{"formula": "tetragonal ScIn2Sn", "sg": "P4/mmm, No. 123", "xc": "r2SCAN meta-GGA", "CIELAB lightness": 86, "a*": 0.00, "CIE 1976 b* coordinate": 4, "CIELAB chroma C*": 4}